DFT results

| crystal | symmetry | system | theory | remark | surface formation energy [J/m^2] |
|---|---|---|---|---|---|
| Be4Ga2Ge3SiN10(010) surface | C2, #5 | - | DFT (r2SCAN) | may be polar | 3.41 |
| PtN2 | Pa-3 | (201) surface | DFT (r2SCAN) | perhaps lowered by a distortion | 1.98 |
| La2FeMoO6(010) surface | P2_1/c, #14 | - | DFT (r2SCAN) | - | 1.25 |
| CdIn2SnAs4(114) surface | I-4, #82 | - | r²SCAN+rVV10 | - | 0.78 |